Computed values

[rev-vdW-DF2] BiIn3Sb2Te9 [Cm, #8], sheet, layer count 1 (remark: doubtful): electron affinity χ = 4.89 eV
[r2SCAN] filled skutterudite Co4SnSb12, neutral missing cobalt atom, 34-atom simulation cell, with respect to the elemental phases (remark: doubtful): formation energy = 1.30 eV
[r2SCAN] Sr9In3O2 [P-3m1], Ca substituting for Sr (12-fold site), 1 in 18: average DOS within approximately ±0.4 eV of the Fermi level = 0.723 states/eV per atom
[PBEsol] body-centered tetragonal In, substitutional arsenic, 1 out of 32 (remark: doubtful: the k-mesh, or the interpolation on it, may be too coarse): lattice constant a = 3.189 angstrom, lattice constant c = 4.982 angstrom
[rSCAN] Mg2Ga2AlVS6Se2 [Cm, #8]: highest spin moment of any atom = 1.838 Bohr magnetons, median optical excitation energy = 6.129 eV
[r2SCAN] LiFeAl2O6(010) surface [C2/m, #12], 12.6 Å thick film (remark: not the ground state): E_vac − E_VBM = 6.53 eV
[HSE06] NbPdGa(110) surface [I4mm, #107], 10.2 Å thick film: average DOS within approximately ±0.2 eV of the Fermi level = 0.468 states/eV per atom
[PBEsol] YScAl2O6 [Pmn2_1, #31] (remark: doubtful): conduction-band effective mass = 4.85 m_0
[HSE06] TaNi5 [F-43m, #216], neutral missing nickel atom (16-fold site), in the nickel-rich limit, using a cell of 24 atoms (remark: doubtful: it includes the strain energy of another functional's geometry): formation energy = 1.93 eV
[PBEsol] Sn5S6 [C2/m]: wavenumber of the lowest-lying optical phonon at the Brillouin zone centre (negative if imaginary) = 45.29 cm-1
[HISS] Sb2Te2SeS [P-1] (remark: doubtful: this method may have relaxed the cell to another structure than the given one): conduction-band effective mass = 0.39 m_0
[HSE06] L12 Pd3Sn [Pm-3m], Si substituting for Sn, 1 in 8: calculated energy separation between the highest filled and lowest empty states = 0.000 eV
[r2SCAN+rVV10] MnFeB3 [Cmcm], (001) surface, 8.8 Å film (remark: doubtful: it includes the strain energy of another functional's geometry): specific surface energy = 2.90 J m⁻²
[HLE16] Al2PAs [I-42d, #122] (remark: doubtful): conduction-band effective mass = 0.43 m_0
[PET-MAD-S 1.6 (machine-learned potential)] Fr6H2Br3F [Cm, #8]: bulk modulus B0 = 10 GPa
[SevenNet-0 (machine-learned potential)] Ti2Ta2Ge3Si5 [C2, #5], neutral missing silicon atom (next to 1 Ge, 4 Si, 3 Ta and 2 Ti), 24-atom simulation cell, with respect to the elemental phases: formation energy = 1.15 eV